First-principles data

## Li2BaSi (Pmmn), crystal structure from r2SCAN, cell edges a, c, b in order of increasing length
HSE results
remark: its Fermi surface is small, so slight doping could change this greatly
G/A (ballistic) across (001): 0.0155 ×10¹⁵ S/m²
G/A (ballistic) across (100): 0.0254 ×10¹⁵ S/m²
G/A (ballistic) across (010): 0.0140 ×10¹⁵ S/m²
G/A (ballistic) across (110): 0.0228 ×10¹⁵ S/m²
G/A (ballistic) across (101): 0.0236 ×10¹⁵ S/m²
G/A (ballistic) across (011): 0.0175 ×10¹⁵ S/m²

## Y2Rh3Sn5 (Cmc21), crystal structure from r2SCAN, cell edges a, c, b in order of increasing length
LAK results
G/A (ballistic) across (111): 0.468 ×10¹⁵ S/m²

## NbPS (Immm), structure optimized with r2SCAN, axes chosen so that c > b > a
HSE results
G/A (ballistic) across (001): 0.124 ×10¹⁵ S/m²
G/A (ballistic) across (100): 0.296 ×10¹⁵ S/m²
G/A (ballistic) across (010): 0.298 ×10¹⁵ S/m²
G/A (ballistic) across (110): 0.310 ×10¹⁵ S/m²
G/A (ballistic) across (101): 0.288 ×10¹⁵ S/m²
G/A (ballistic) across (011): 0.287 ×10¹⁵ S/m²

## CuCo2S4 (Fd-3m), r2SCAN-relaxed structure
r²SCAN results
G/A (ballistic) across (001): 0.359 ×10¹⁵ S/m²
G/A (ballistic) across (110): 0.373 ×10¹⁵ S/m²
G/A (ballistic) across (111): 0.373 ×10¹⁵ S/m²

## Pd2Tl (Pnma), relaxed using the r2SCAN functional, b the shortest axis and c the longest
r2SCAN + spin-orbit coupling results
G/A (ballistic) across (111): 0.507 ×10¹⁵ S/m²

## KAu4In6 (P-6m2), r2SCAN structure
GGA-PBEsol results
G/A (ballistic) across (0001): 0.494 ×10¹⁵ S/m²
G/A (ballistic) across (10-10): 0.369 ×10¹⁵ S/m²
G/A (ballistic) across (11-20): 0.373 ×10¹⁵ S/m²
G/A (ballistic) across (10-11): 0.477 ×10¹⁵ S/m²

## SrPtGe (P213), r2SCAN-relaxed structure
HSE results
G/A (ballistic) across (001): 0.169 ×10¹⁵ S/m²
G/A (ballistic) across (110): 0.181 ×10¹⁵ S/m²
G/A (ballistic) across (111): 0.188 ×10¹⁵ S/m²

## MnP-type MoAs, relaxed using the r2SCAN functional, b the shortest axis and c the longest
GGA-PBEsol results
G/A (ballistic) across (111): 0.428 ×10¹⁵ S/m²

## ZrCo6Ge6 (P6/mmm), r2SCAN structure
HSE results
G/A (ballistic) across (0001): 0.729 ×10¹⁵ S/m²
G/A (ballistic) across (10-10): 0.312 ×10¹⁵ S/m²
G/A (ballistic) across (11-20): 0.318 ×10¹⁵ S/m²
G/A (ballistic) across (10-11): 0.459 ×10¹⁵ S/m²

## B2 AuCd (Pm-3m), r2SCAN structure
r2SCAN + spin-orbit coupling results
remark: the lattice has imaginary phonons at 295 K in one or more functionals
G/A (ballistic) across (001): 0.805 ×10¹⁵ S/m²
G/A (ballistic) across (110): 0.787 ×10¹⁵ S/m²
G/A (ballistic) across (111): 0.819 ×10¹⁵ S/m²

## Lu6MoSb2 (P-62m), r2SCAN-relaxed structure
HSE results
remark: without dispersion, so weakly bound layers or chains may lie too far apart
G/A (ballistic) across (0001): 0.0364 ×10¹⁵ S/m²
G/A (ballistic) across (10-10): 0.0613 ×10¹⁵ S/m²
G/A (ballistic) across (11-20): 0.0627 ×10¹⁵ S/m²
G/A (ballistic) across (10-11): 0.0448 ×10¹⁵ S/m²

## TiAs2 (Pnnm), r2SCAN-relaxed structure, c < a < b
LAK results
G/A (ballistic) across (001): 0.120 ×10¹⁵ S/m²
G/A (ballistic) across (100): 0.0796 ×10¹⁵ S/m²
G/A (ballistic) across (010): 0.153 ×10¹⁵ S/m²
G/A (ballistic) across (110): 0.108 ×10¹⁵ S/m²
G/A (ballistic) across (101): 0.119 ×10¹⁵ S/m²
G/A (ballistic) across (011): 0.124 ×10¹⁵ S/m²

## C15 Al2Sc (Fd-3m)
r2SCAN + spin-orbit coupling results
remark: not checked against measurements
G/A (ballistic) across (001): 0.527 ×10¹⁵ S/m²
G/A (ballistic) across (110): 0.543 ×10¹⁵ S/m²
G/A (ballistic) across (111): 0.543 ×10¹⁵ S/m²
orientation-averaged ballistic conductance per unit area: 0.541 ×10¹⁵ S/m²

## CaNi2Ge2 (I4/mmm), r2SCAN-relaxed structure
r2SCAN + spin-orbit coupling results
G/A (ballistic) across (001): 0.627 ×10¹⁵ S/m²
G/A (ballistic) across (100): 0.794 ×10¹⁵ S/m²
G/A (ballistic) across (110): 0.771 ×10¹⁵ S/m²
G/A (ballistic) across (101): 0.797 ×10¹⁵ S/m²
G/A (ballistic) across (111): 0.782 ×10¹⁵ S/m²

## YMg4Cu (Cmmm), r2SCAN-relaxed structure, c < a < b
LAK results
G/A (ballistic) across (111): 0.468 ×10¹⁵ S/m²

## LaAuGe (P63mc), r2SCAN-relaxed structure
HSE results
G/A (ballistic) across (0001): 0.0503 ×10¹⁵ S/m²
G/A (ballistic) across (10-10): 0.102 ×10¹⁵ S/m²
G/A (ballistic) across (11-20): 0.101 ×10¹⁵ S/m²
G/A (ballistic) across (10-11): 0.0964 ×10¹⁵ S/m²